DFT results

compound & space group & system & theory & remark & highest phonon wavenumber at q = 0 (without LO–TO splitting) [cm-1] \\
\hline
orthorhombic PNbO$_4$ & Cmcm & - & PBE & without LO-TO splitting & 1017 \\
Ba2SrTi3O9 & Pmm2 & +1% uniaxial strain along [010] & MACE-MPA-0 (machine-learned potential) & without LO-TO splitting & 726 \\